Computed values

## Ti5Mo4Co in P4/mmm
vdW-DF-C09 results
average DOS within approximately ±0.2 eV of the Fermi level: 1.382 states/eV per atom
spin polarisation in the vicinity of the Fermi level: -1.16 %
maximum site-projected spin moment: 0.352 μ_B

## RuFeCoGa in F-43m
LDA results
magnetization M: 1.02 μB per atom

## CoCuAgAl3 in I4/mmm
HSE06 results
calculated band gap: 0.00 eV

## TiNbMn2 in P4/mmm
SevenNet-0 (machine-learned potential) results
lowest zone-center optical phonon frequency (negative if imaginary): 88.16 cm⁻¹

## NiPtO4 in P-3m1, uniaxially strained by -3% along [0001]
r²SCAN+rVV10 results
average transverse strain: 0.274 %

## ZrMoSi2C4 in P3m1, P3m1 ordering, 10% unlike pairs
HSE06 results
remark: doubtful: the average over energy may be far from the value at the Fermi level itself, and can even change the other way
average DOS within approximately ±0.4 eV of the Fermi level: 0.225 states/eV per atom

## Sc6Ru4CuAu in I4/mmm, [100], [001] shear strain component = +1.5%
MACE-MPA-0 (machine-learned potential) results
strain-induced change in total energy: 0.550 meV per atom
shear stress τ: 0.683 GPa

## Sn6Ge7Pb3 in Pm, at 1 GPa
r²SCAN+rVV10 results
average DOS within approximately ±0.4 eV of the Fermi level: 0.181 states/eV per atom

## CrNbZn4 in F-43m
r2SCAN results
volume: 14.5 Å3/atom

## W3TaS6Te2 in Imm2
r2SCAN results
remark: doubtful: it includes the strain energy of another functional's geometry
formation energy per atom: -0.78 eV per atom

## Sn4S6SeTe in P3m1
vdW-DF-cx results
average DOS within approximately ±0.4 eV of the Fermi level: 0.171 states/eV per atom

## C7H8Se in P21
r²SCAN+D3(BJ)+SOC results
volume: 10.6 Å3/atom